DFT results

When rhombohedral YZnAsS (space group R3m) is calculated with HSE06+D3, the magnetic moment is 0.00 μB per atom.
When triclinic ZnHf3V8O24 (space group P-1) is calculated with HSE (remark: the magnetic order is undecided), the magnetic moment is 0.17 μB per atom.
We ran r²SCAN on hexagonal ThCuAl (space group P6_3/mmc) and found that its magnetic moment is 0.00 μB per atom.
When orthorhombic AlSb2 (space group Cmc2_1) is calculated with r2SCAN+rVV10, the magnetic moment is 0.00 μB per atom.
When trigonal Zn2Hf4N3 (space group P-3m1) is calculated with r²SCAN, the magnetic moment is 0.00 μB per atom.
We ran r2SCAN+U on Mg3Mo7O24 (space group Pc) and found that its magnetic moment is 0.00 μB per atom.
When monoclinic Al4Cr5Se12 (space group P2/m) is calculated with r2SCAN+rVV10 (remark: the magnetic order is undecided), the magnetic moment is 0.86 μB per atom.
We ran r²SCAN on RhIrSe3 (space group Pna21) and found that its magnetic moment is 0.00 μB per atom.
We ran r²SCAN on rhombohedral AgNbO3 (space group R-3) and found that its magnetic moment is 0.00 μB per atom.
We ran r²SCAN on orthorhombic Tl2UO4 (space group Cmce) and found that its magnetic moment is 0.00 μB per atom.
When hexagonal Ta4W4PtC4N3 (space group P-6m2) is calculated with GGA-PBEsol, the magnetic moment is 0.00 μB per atom.
When hexagonal BaGaAlO4 (space group P6_3) is calculated with GGA-PBEsol, the magnetic moment is 0.00 μB per atom.
When monoclinic Li6AgPb8Cl24 (space group C2) is calculated with HSEsol, the magnetic moment is 0.00 μB per atom.
We ran r2SCAN+rVV10 on orthorhombic Cu2Se (space group Pnnm) and found that its magnetic moment is 0.00 μB per atom.
We ran r²SCAN on triclinic Sc17Ti4Ta4C21 (space group P-1) (remark: the magnetic order is undecided) and found that its magnetic moment is 0.07 μB per atom.
We ran r2SCAN+D4 on monoclinic ZnHPTeO6 (space group P2_1) and found that its magnetic moment is 0.00 μB per atom.
When Ga2GeSe (space group I-42d) is calculated with r²SCAN, the magnetic moment is 0.00 μB per atom.
When trigonal CsBa6TiRu4O18 (space group P3m1) is calculated with r2SCAN+rVV10, the magnetic moment is 0.00 μB per atom.
We ran r²SCAN on tetragonal Rb3Nb8O12 (space group I4mm) (remark: the magnetic order is undecided) and found that its magnetic moment is 0.04 μB per atom.
We ran r²SCAN on Ba3Ir4Zn4 (space group I-43m) and found that its magnetic moment is 0.00 μB per atom.
We ran r2SCANh on tetragonal Sr4GeTe2 (space group I-42d) and found that its magnetic moment is 0.00 μB per atom.
We ran r2SCANh on triclinic TlBi7Ga15IrO36 (space group P1) (remark: the magnetic order is undecided) and found that its magnetic moment is 0.03 μB per atom.
When Cu4PSe4I (space group I-4) is calculated with r²SCAN, the magnetic moment is 0.00 μB per atom.
We ran HSE06+D3 on Rb2WSb6O18(IO3)2 (space group P-3m1) and found that its magnetic moment is 0.00 μB per atom.
When orthorhombic NaMgH3 (space group Pnma) is calculated with r²SCAN, the magnetic moment is 0.00 μB per atom.
We ran GGA-PBEsol on PdPt3Bi4 (space group P-3m1) and found that its magnetic moment is 0.00 μB per atom.
When orthorhombic YWO4 (space group Cmmm) is calculated with HSE, the magnetic moment is 0.00 μB per atom.
When tetragonal ordered Li2Hg0.5Cd1.5S3 (space group P4_2cm) is calculated with r2SCAN+rVV10, the magnetic moment is 0.00 μB per atom.
When W2As3S4 (space group P312) is calculated with r2SCAN+rVV10, the magnetic moment is 0.00 μB per atom.
When triclinic Al2O2(TeO3) (space group P-1) is calculated with r²SCAN, the magnetic moment is 0.00 μB per atom.
When tetragonal Hf2TaSb2 (space group I4/mmm) is calculated with r²SCAN, the magnetic moment is 0.00 μB per atom.
When monoclinic Sr16AgAu28 (space group P2/m) is calculated with r2SCAN+rVV10, the magnetic moment is 0.00 μB per atom.